Simulation summary

Q: What does DD-PBE0 on HSE06 geometries give for a carbon-site vacancy adjacent to phosphorus on the silicon site (VC–PSi) in 4H-SiC (4H polytype, charge +2, spin 1/2, on the quasi-cubic site of C and the quasi-cubic site of Si, about C3v symmetry, nucleus: Si with 3 C at 1.85 to 1.86 Å, 3.25 Å from the atom with the most spin, mean of 3 alike)?
A: The net unpaired spin inside the atomic Voronoi polyhedron is 0.077 electrons.

Task: estimate the DD-PBE0 on HSE06 geometries result for technetium on the silicon site (TcSi) in alpha-quartz SiO2 (charge +2, spin 1/2, about C2 symmetry, nucleus: Si with 4 O at 1.58 to 1.73 Å, 3.26 Å from the atom with the most spin, mean of 2 alike).
Answer: net unpaired spin inside the atomic Voronoi polyhedron 0.004 electrons